DFT results

Crystal, Functional, Remark, Distance to the nearest Ti atom (at the easiest hop's saddle) [Å], Height above the clean surface's outermost atom (at the easiest hop's saddle) [Å], Magnitude of its Hirshfeld spin moment (at the easiest hop's saddle) [μB]
a single Mn adatom on Ti(0001) under 3% of biaxial compression, DFT-PBEsol, probably depends on the cell's size; functionals disagree on its spin; the clean slab's structure differs between functionals, 2.40, 1.53, 3.79